{"compound": "titanium vanadium silicide (TiVSi2)", "space_group": "Pmn2_1", "method": "LDA", "remark": "doubtful: it includes the strain energy of another functional's geometry", "E_form [eV atom⁻¹]": -0.65}
{"compound": "Mg4Hg2Te3S3", "space_group": "P1", "method": "r²SCAN", "E_form [eV atom⁻¹]": -0.93}
{"compound": "ZnGe4O9", "space_group": "C2", "method": "r²SCAN+rVV10", "E_form [eV atom⁻¹]": -1.71}
{"compound": "Ba2As", "space_group": "Fm-3m", "method": "PBEsol", "E_form [eV atom⁻¹]": -0.92}